Simulation summary

tetragonal LaRu2Zn2C (P4/mmm); r²SCAN; elastic constant C33 230.5 GPa; elastic constant C44 74.31 GPa; Poisson's ratio (Hill average) 0.257; longitudinal speed of sound in a polycrystal 5.726 km/s; transverse speed of sound in a polycrystal 3.276 km/s; elastic Debye temperature 431.9 K
PbZrO3 (R-3); HSE (remark: doubtful: it relaxed to a cell whose proportions differ from the given one's by over 8%); elastic constant C33 4.74 GPa; elastic constant C44 4.65 GPa; Poisson's ratio (Hill average) 0.240; longitudinal speed of sound in a polycrystal 2.811 km/s; transverse speed of sound in a polycrystal 1.645 km/s; elastic Debye temperature 204.1 K
tetragonal ScRhSnAl4 (P4/mmm), keeping the ScRhGaAl4 lattice; r²SCAN; elastic constant C33 246.9 GPa; elastic constant C44 54.75 GPa; Poisson's ratio (Hill average) 0.291; longitudinal speed of sound in a polycrystal 6.502 km/s; transverse speed of sound in a polycrystal 3.532 km/s; elastic Debye temperature 458.5 K
tetragonal AlAsS4 (I-4); r²SCAN; elastic constant C33 41.29 GPa; elastic constant C44 26.32 GPa; Poisson's ratio (Hill average) 0.231; longitudinal speed of sound in a polycrystal 4.057 km/s; transverse speed of sound in a polycrystal 2.399 km/s; elastic Debye temperature 273.8 K
hexagonal ZrSe2 (P6_3mc); r2SCAN+D3(BJ); elastic constant C33 35.99 GPa; elastic constant C44 7.04 GPa; Poisson's ratio (Hill average) 0.249
tetragonal Rb2NaSbO4 (I-4), keeping the K2NaSbO4 lattice; GGA-PBEsol; elastic constant C33 36.47 GPa; elastic constant C44 11.51 GPa; Poisson's ratio (Hill average) 0.410; longitudinal speed of sound in a polycrystal 3.542 km/s; transverse speed of sound in a polycrystal 1.381 km/s; elastic Debye temperature 176.8 K
tetragonal Lu2CrAlO6 (P4/mmm); r²SCAN (remark: not the ground state); elastic constant C33 454.4 GPa; elastic constant C44 100.0 GPa; largest spin moment on one atom 2.393 μB; Poisson's ratio (Hill average) 0.261; longitudinal speed of sound in a polycrystal 6.770 km/s; transverse speed of sound in a polycrystal 3.849 km/s
tetragonal Ca2Ir4InSi3 (P-4m2); HSE; elastic constant C33 230.9 GPa; elastic constant C44 43.53 GPa; Poisson's ratio (Hill average) 0.352; longitudinal speed of sound in a polycrystal 4.789 km/s; transverse speed of sound in a polycrystal 2.287 km/s; elastic Debye temperature 294.3 K